Simulation summary

Q: What does optB88-vdW+SOC give for Cs2RuF6 (P-3m1)?
A: The largest spin moment on one atom is 1.509 μB and the largest orbital moment on one atom, in size is 0.270 μB.

Q: What does BEEF-vdW give for NbHgI4 (C2/m)?
A: The density of states within about 0.2 eV of the Fermi level is 0.509 states/eV per atom.

Q: What does r²SCAN+D3(BJ) give for C4H3BrN2 (P21/c) (P = 3 GPa) (remark: without LO-TO splitting)?
A: The highest zone-center phonon is 3208 cm⁻¹.

Q: What does rev-vdW-DF2 give for TaMo2Se6 (Cm) (-0.8% biaxial strain in the (001) plane)?
A: The density of states within about 0.2 eV of the Fermi level is 0.434 states/eV per atom, the energy relative to the unstrained cell is 1.803 meV/atom and the mean in-plane stress, positive in tension is -1.645 GPa.

Q: What does SevenNet-l3i5 (machine-learned potential) give for La5AuS8 (I-4)?
A: The volume is 23.7 Å³ per atom.

Q: What does GGA-PBEsol give for Sn4P5 (C2/m)?
A: The volume is 21.5 Å³ per atom.

Task: estimate the vdW-DF2 result for SrFe2Se6 (P-31m) (P = 1.5 GPa) (remark: doubtful: the cells may differ in a second way, such as a distortion that only some of them made, so their differences needn't come from the stated change).
Answer: magnetic moment 0.22 μB per atom

Q: What does LDA give for Sb2Ga2STe5 (Cm)?
A: The density of states within about 0.2 eV of the Fermi level is 0.143 states/eV per atom.

Q: What does vdW-DF-cx give for Rb4F3Br (Pmmm) (cell parameters taken from Cs4F3Br)?
A: The calculated band gap is 4.41 eV.

Q: What does PET-OMAD-S (machine-learned potential) give for Cd2Zn5Te7 (R3m)?
A: The lowest optical phonon at the zone centre (negative if imaginary) is 20.63 cm⁻¹.

Task: estimate the GGA-PBEsol result for HfTi5Ga2O2 (Amm2) (remark: without LO-TO splitting).
Answer: highest zone-center phonon 520 cm⁻¹

Q: What does GGA-PBEsol give for SnHg3S4 (P-43m)?
A: The lowest optical phonon at the zone centre (negative if imaginary) is 18.87 cm⁻¹ and the birefringence (extraordinary less ordinary index) is 0.000.

Task: estimate the GFN1-xTB (tight binding) result for Ag7Cu (I4/mmm).
Answer: bulk modulus 110 GPa

Task: estimate the LDA result for C10H10F6IN2P (C2/m) (remark: doubtful).
Answer: electron effective mass 2.46 electron masses

Task: estimate the HSE result for MgZn5Se2Te4 (P3m1) (+1.5% uniaxial strain along [1-100]).
Answer: calculated band gap 1.62 eV

Q: What does AM05 give for URh2Si2 (I4/mmm) (remark: doubtful: it includes the strain energy of another functional's geometry)?
A: The formation energy is -0.82 eV per atom.

Task: estimate the GGA-PBEsol result for CdIrF6 (R-3).
Answer: lowest optical phonon at the zone centre (negative if imaginary) 106.0 cm⁻¹

Task: estimate the LC-ωPBE result for Li3Y3Pd2PtSi3 (Cm) (ordered, space group Cm) (remark: doubtful: it includes the strain energy of another functional's geometry).
Answer: energy relative to the Imm2 order -0.089 meV/atom

Task: estimate the r²SCAN result for Sc4PAsBi2 (Imma) (C2/m site ordering, fraction of unlike pairs = 46%).
Answer: volume 23.2 Å³ per atom

Q: What does HSE give for Cs3ClBr2 (P-3m1)?
A: The calculated smallest direct gap is 5.535 eV, the shear modulus (Hill average) is 5.63 GPa, the Young's modulus (Hill average) is 14.52 GPa, the elastic constant C11 is 18.57 GPa, the elastic constant C12 is 6.78 GPa and the elastic constant C13 is 9.16 GPa.

Task: estimate the PET-OMat-S (machine-learned potential) result for SmTi2FeN (P4/mmm) (P = 3 GPa).
Answer: volume 16.0 Å³ per atom

Task: estimate the r²SCAN result for Nb3WO6 (R3).
Answer: formation energy -2.21 eV per atom

Task: estimate the r²SCAN+D3(BJ) result for Bi2SbTe3 (P-3m1).
Answer: lattice constant a 4.387 Å, lattice constant c 24.49 Å, density 7.506 g/cm³, mean distance to the nearest neighbour 3.072 Å, shortest distance from Te to its first shell of neighbours 3.056 Å and longest distance from Te to its first shell of neighbours 3.258 Å

Task: estimate the GGA-PBEsol result for SrCuBr4 (I4/mcm).
Answer: magnetic moment 0.08 μB per atom

Q: What does rev-vdW-DF2 give for GaB3N4 (Imm2) (P = 2 GPa)?
A: The volume is 9.9 Å³ per atom.

Task: estimate the TASK result for CuGaTeS (Cc) (-1% biaxial strain in the (001) plane).
Answer: calculated smallest direct gap 1.429 eV

Task: estimate the HSE result for stannite Ag2ZnSiSe4 ((001)-plane biaxial strain: -1%).
Answer: lattice constant a 5.534 Å, lattice constant c 12.64 Å, density 5.363 g/cm³, mean distance to the nearest neighbour 2.404 Å, shortest distance from Ag to its first shell of neighbours 2.654 Å and longest distance from Ag to its first shell of neighbours 2.654 Å

Q: What does HSE06+D3(BJ) give for HfTi4Se10 (P-3m1) (remark: doubtful)?
A: The calculated smallest direct gap is 0.726 eV.

Q: What does r²SCAN+rVV10 give for In2Ga2P3As (Pm) ((001)-plane biaxial strain: +0.75%)?
A: The volume is 23.6 Å³ per atom.

Q: What does r²SCAN give for Sc3CoIn3Ge2 (P-62m)?
A: The density is 6.567 g/cm³, the mean distance to the nearest neighbour is 2.712 Å, the lattice constant a is 7.041 Å, the lattice constant c is 4.025 Å and the mean distance from the In site to its 12 nearest neighbours is 2.984 Å.

Task: estimate the TASK result for Ce2CN2O2 (P-3m1).
Answer: density of states within about 0.2 eV of the Fermi level 0.360 states/eV per atom, spin polarisation near the Fermi level 100 % and largest spin moment on one atom 0.969 μB

Task: estimate the LDA result for C18H10Cl2 (P-1) (P = 2 GPa) (remark: doubtful).
Answer: electron effective mass 4.36 electron masses